DFT results

Task: estimate the HSE06 on r2SCAN+rVV10 geometries result for Lu replacing Al at the 180° (21-30) DW in wurtzite-phase AlN (an IDB* with a kink every 2½ cells, whose step moves those kinks, charge 0, one defect per 82 Å² of wall) (remark: not checked against measurements).
Answer: barrier for the wall to step through the defect (easier direction) 0.813 eV, barrier for the wall to step through the defect (harder direction) 0.838 eV, highest overall climb for the wall to pass the defect (easier direction) 1.130 eV, highest overall climb for the wall to pass the defect (harder direction) 1.149 eV and barrier for the same area of wall without the defect 1.011 eV

Task: estimate the r2SCAN on r2SCAN+rVV10 geometries result for a substitutional V atom occupying the Nb site at the (11-20) wall between 180° domains in R3c LiNbO3 (the Y wall, charge 0, defect at (0, 0, 0) of the non-polar parent's rhombohedral cell, one defect per 82 Å² of wall) (remark: not checked against measurements).
Answer: barrier for the wall to step through the defect (easier direction) 0.340 eV, barrier for the wall to step through the defect (harder direction) 0.341 eV, highest overall climb for the wall to pass the defect (easier direction) 0.464 eV, highest overall climb for the wall to pass the defect (harder direction) 0.465 eV and barrier for the same area of wall without the defect 0.214 eV

Q: What does PBEsol on r2SCAN+rVV10 geometries give for a N vacancy at the 180° domain wall on (10-10) in wurtzite GaN (the zigzag inversion boundary IDB*, charge +1, one defect per 99 Å² of wall, wall moving held flat) (remark: not checked against measurements; uncorrected for its images' field, which can attract the wall)?
A: The barrier for the wall to step through the defect (easier direction) is 2.813 eV, the barrier for the wall to step through the defect (harder direction) is 2.997 eV, the highest overall climb for the wall to pass the defect (easier direction) is 3.541 eV and the highest overall climb for the wall to pass the defect (harder direction) is 3.548 eV.

Task: estimate the r2SCAN+rVV10 result for 180° domain wall on (100) in ferroelectric orthorhombic Pca2_1 HfO2 with Al substituted for Hf at the wall (with the tetragonal pattern kept and the polar layers in register, charge -1, defect at (0, 0, 0) of the non-polar parent's cell, one defect per 51 Å² of wall, wall moving with oxygen staying in its cation tetrahedron) (remark: not checked against measurements; the fixed cell favours places midway through a step; depends on the cell's width; uncorrected for its images' field, which can attract the wall).
Answer: barrier for the wall to step through the defect (easier direction) 0.204 eV, barrier for the wall to step through the defect (harder direction) 0.206 eV, highest overall climb for the wall to pass the defect (easier direction) 0.398 eV and highest overall climb for the wall to pass the defect (harder direction) 0.408 eV

Task: estimate the HSE06 on r2SCAN+rVV10 geometries result for 180° domain wall on (010) in ferroelectric orthorhombic Pca2_1 Hf0.5Zr0.5O2 with In substituted for Hf at the wall (with the tetragonal pattern reversed and the polar layers in register, which is locally Pbca, cations ordered in planes that alternate along c, charge -1, defect at (0, 0, 0) of the non-polar parent's cell, one defect per 53 Å² of wall, wall moving with oxygen crossing the cation plane) (remark: not checked against measurements; uncorrected for its images' field, which can attract the wall).
Answer: barrier for the wall to step through the defect (easier direction) 0.974 eV, barrier for the wall to step through the defect (harder direction) 0.997 eV, highest overall climb for the wall to pass the defect (easier direction) 0.974 eV and highest overall climb for the wall to pass the defect (harder direction) 0.997 eV

Task: estimate the LDA on r2SCAN+rVV10 geometries result for O replacing N at the 180° (21-30) DW in wurtzite-phase AlN (an IDB* with a kink every 2½ cells, whose step moves those kinks, at +4% biaxial strain across the polar axis, charge +1, one defect per 83 Å² of wall) (remark: not checked against measurements; uncorrected for its images' field, which can attract the wall).
Answer: barrier for the wall to step through the defect (easier direction) 0.456 eV, barrier for the wall to step through the defect (harder direction) 0.456 eV, highest overall climb for the wall to pass the defect (easier direction) 0.696 eV and highest overall climb for the wall to pass the defect (harder direction) 0.732 eV

Q: What does LDA on r2SCAN+rVV10 geometries give for 180° domain wall on (010) in ferroelectric orthorhombic Pca2_1 HfO2 with Zr substituted for Hf at the wall (with the tetragonal pattern reversed and the polar layers in register, which is locally Pbca, charge 0, defect at (0, 0, 0) of the non-polar parent's cell, one defect per 53 Å² of wall, wall moving with oxygen crossing the cation plane) (remark: not checked against measurements)?
A: The barrier for the wall to step through the defect (easier direction) is 0.840 eV, the barrier for the wall to step through the defect (harder direction) is 0.846 eV, the highest overall climb for the wall to pass the defect (easier direction) is 0.847 eV, the highest overall climb for the wall to pass the defect (harder direction) is 0.848 eV and the barrier for the same area of wall without the defect is 0.840 eV.

Q: What does PBEsol on r2SCAN+rVV10 geometries give for Mn replacing Ti at the 180° (100) DW in tetragonal-phase PbTiO3 (with a and b clamped to SrTiO3, charge 0, defect at (0.5, 0.5, 0.5) of the non-polar parent's cell, one defect per 65 Å² of wall, wall moving held flat) (remark: not checked against measurements)?
A: The barrier for the wall to step through the defect (easier direction) is 0.358 eV, the barrier for the wall to step through the defect (harder direction) is 0.358 eV, the highest overall climb for the wall to pass the defect (easier direction) is 0.422 eV, the highest overall climb for the wall to pass the defect (harder direction) is 0.422 eV and the barrier for the same area of wall without the defect is 0.317 eV.